Calculated properties

Ag2Cu (P3m1), Zn substituting for Ag (site 3 of 6), 1 in 24; r2SCAN; cell length a: 2.818 Å; lattice constant c: 20.16 Å; doped-site bond distance d_avg, averaged over the 12 nearest neighbours: 2.848 Å; volumetric strain based on volume per atom: -0.544 %
Ga2 N8 Sc5 Y1 (Cm), Si_Ga (6-fold site), 1/6 substitution; r2SCAN; cell length a: 13.80 Å; lattice constant b: 3.195 Å; lattice constant c: 10.63 Å; volumetric strain based on volume per atom: 0.083 %